DFT results

compound, case, method, remark, result
HCOOH* dissociation into HCO* and OH* on I-precovered Mo(110) (5.3 I/nm²), 1.12 nm² cell, RPBE//rev-vdW-DF2, "the layer rearranges into a higher form than its reference, and a lower one may exist", "Ea of the reverse step, with the products adsorbed apart as the reference 1.39 eV; ΔΔE_TS (covered − clean, each vs. gas phase) 1.22 eV"
"SiH3CH3* → CH3* + SiH3* on the (111) face of NiSi, Ni/Si-terminated, with 6.9 Cl nm⁻² preadsorbed", 1.16 nm² cell, RPBE//rev-vdW-DF2, "the layer rearranges into a higher form than its reference, and a lower one may exist; the barrier may be too high, as the path starts above the reactants' lowest state; the saddle has no imaginary mode on a rigid slab", "Ea of the reverse step, with the products adsorbed apart as the reference 2.20 eV"